Computed values

According to r²SCAN, AlNi (2 1 1) (No. 221) (16.3 Å slab, with a stepped cut in a cell of 4.95 × 8.09 Å, for the Ni atom 1.20 Å below the outermost atom) has a Bader effective charge Q of -1.72 e and a nearest Ni–Al separation of 2.376 Å.
At the r²SCAN level, AlFe (1 0 0) (No. 221) (17.0 Å slab, cut between atomic planes 1.42 Å apart, with Fe outermost on one side and Al on the other, reconstructed in a cell of 2.84 × 5.68 Å, on the side cut with Al outermost, for the Fe atom 1.21 Å below the outermost atom) (remark: a lower, probably false magnetic state was set aside) shows a Bader effective charge Q of -2.48 e and a nearest Fe–Al separation of 2.345 Å.
At the r²SCAN level, CNb (1 1 0) (No. 225) (15.8 Å slab, with a stepped cut in a cell of 4.48 × 6.34 Å, for the outermost C atom) (remark: may depend on the slab's thickness; r2SCAN probably overstates the clean faces' magnetism) shows a Bader effective charge Q of -1.64 e and a nearest C–Nb separation of 2.196 Å.
According to r²SCAN, the (110) surface of PbS (Fm-3m) (16.9 Å slab, with a stepped cut in a cell of 5.98 × 8.45 Å, for the Pb atom 1.85 Å below the outermost atom) (remark: may depend on the slab's thickness) has a Bader effective charge Q of 1.03 e and a nearest Pb–S separation of 2.73 Å.